Calculated properties

According to rev-vdW-DF2, HfCp2Cl adsorbed on Si-terminated HfSi(210) (axes b < c < a) has a shortest Hf–Si bond length between adsorbate and surface of 2.69 angstrom, a d_min(Hf_ads-Hf_surf) of 3.31 angstrom, a shortest C–Hf bond length between adsorbate and surface of 2.64 angstrom, a shortest H–Hf bond length between adsorbate and surface of 2.22 angstrom, a shortest Cl–Hf bond length between adsorbate and surface of 2.58 angstrom and a max. Hf-C bond length (adsorbate) of 2.60 angstrom.